crystal  space group  functional  remark  result
Pt10SiGe  P-1  HSE06 hybrid DFT  doubtful: the cells may differ in a second way, such as a distortion that only some of them made, so their differences needn't come from the stated change  density of electronic states g(E) within roughly 0.4 eV on either side of the Fermi level 0.573 states/eV per atom
AlSc  P2_1/m, No. 11  DFT-LDA  -  density of electronic states g(E) within roughly 0.4 eV on either side of the Fermi level 1.012 states/eV per atom
CrV2ScN  P4/mmm  DFT (PBEsol)  -  density of electronic states g(E) within roughly 0.4 eV on either side of the Fermi level 1.042 states/eV per atom; maximum zone-centre phonon frequency ω_max of the modelled cell 668.0 cm-1
InYAl4  P-3m1  vdW-DF3-opt2  -  density of electronic states g(E) within roughly 0.4 eV on either side of the Fermi level 0.505 states/eV per atom
Cu2S4V  P-42m, No. 111  HSEsol  -  density of electronic states g(E) within roughly 0.4 eV on either side of the Fermi level 0.513 states/eV per atom
NbW3S2Se6  P3m1  LDA (VWN)  -  density of electronic states g(E) within roughly 0.4 eV on either side of the Fermi level 0.224 states/eV per atom
ordered Ir3Si0.5Ge0.5  I-42m, No. 121  HSE06 hybrid DFT  -  density of electronic states g(E) within roughly 0.4 eV on either side of the Fermi level 0.396 states/eV per atom; GH 140.6 GPa; isotropic Young's modulus in the Voigt–Reuss–Hill (VRH) scheme 369.8 GPa; maximum zone-centre phonon frequency ω_max of the modelled cell 421.0 cm-1; energy relative to the composition-weighted average of Ir3Si and Ir3Ge in their I4/mcm forms 3.417 meV atom⁻¹; isotropic Poisson ratio (VRH) 0.315
CrIn2N3Y6  C2/m, No. 12  r2SCAN meta-GGA  -  density of electronic states g(E) within roughly 0.4 eV on either side of the Fermi level 0.518 states/eV per atom; spin polarisation near the Fermi level 2.74 %; maximum zone-centre phonon frequency ω_max of the modelled cell 405.0 cm-1; largest atomic spin magnetic moment 4.586 Bohr magnetons; energy relative to the composition-weighted average of Y2InN and Y2CrN in their R-3m forms -6.818 meV atom⁻¹
ordered TiW0.5Mo0.5SSe3  Pmm2, No. 25  revTPSS  -  density of electronic states g(E) within roughly 0.4 eV on either side of the Fermi level 0.554 states/eV per atom
AsGeRu2Sr  I4mm, No. 107  HSE06 hybrid DFT  -  density of electronic states g(E) within roughly 0.4 eV on either side of the Fermi level 0.346 states/eV per atom
C2SZr3  P6_3/mmc, No. 194  DFT-LDA  -  density of electronic states g(E) within roughly 0.4 eV on either side of the Fermi level 0.219 states/eV per atom
La3PSSe  C2, No. 5  DFT (PBEsol)  -  density of electronic states g(E) within roughly 0.4 eV on either side of the Fermi level 0.462 states/eV per atom; maximum zone-centre phonon frequency ω_max of the modelled cell 266.8 cm-1; energy relative to the composition-weighted average of La3PSe2 and La3PS2 in their Immm forms 4.797 meV atom⁻¹